Computed values

Q: What does r2SCAN+rVV10 give for MnPSe3 in No. 148?
A: The total magnetic moment per atom is 0.00 Bohr magnetons per atom.

Q: What does r2SCAN+rVV10 give for RbLa(SeO3)2 in No. 15?
A: The total magnetic moment per atom is 0.00 Bohr magnetons per atom.

Q: What does r2SCAN meta-GGA give for LaFeCo in Imma?
A: The total magnetic moment per atom is 1.02 Bohr magnetons per atom.

Task: estimate the r2SCAN+rVV10 result for Heusler ScPd2In in Fm-3m.
Answer: total magnetic moment per atom 0.00 Bohr magnetons per atom

Task: estimate the r2SCAN meta-GGA result for LiBeAsO4 in No. 82.
Answer: total magnetic moment per atom 0.00 Bohr magnetons per atom

Task: estimate the r2SCAN meta-GGA result for BaNb2O3(AsO4)2 in No. 166.
Answer: total magnetic moment per atom 0.00 Bohr magnetons per atom

Q: What does r2SCAN meta-GGA give for ScGa3N4 in No. 8?
A: The total magnetic moment per atom is 0.00 Bohr magnetons per atom.

Task: estimate the r2SCAN meta-GGA result for Be2TeSe in No. 115.
Answer: total magnetic moment per atom 0.00 Bohr magnetons per atom

Q: What does r2SCAN+U give for mcconnellite (CuCrO2)?
A: The total magnetic moment per atom is 0.00 Bohr magnetons per atom.

Task: estimate the r2SCAN+rVV10 result for ZnBeTe2 in No. 115.
Answer: total magnetic moment per atom 0.00 Bohr magnetons per atom

Q: What does r2SCAN meta-GGA give for ZrWO4 in No. 2?
A: The total magnetic moment per atom is 0.00 Bohr magnetons per atom.

Q: What does r2SCAN meta-GGA give for Dy4NiIn in No. 216 (remark: 4f moments left out)?
A: The total magnetic moment per atom is 0.00 Bohr magnetons per atom.